| crystal | space group | theory | elastic constant (C11) [GPa] | elastic constant (C12) [GPa] | elastic constant (C13) [GPa] | elastic constant (C22) [GPa] | elastic constant (C23) [GPa] | elastic constant (C33) [GPa] |
|---|---|---|---|---|---|---|---|---|
| Mg4Zn2Ga5 | No. 10 | DFT-r2SCAN | 90.8 | 49.0 | 47.3 | 71.6 | 44.3 | 98.9 |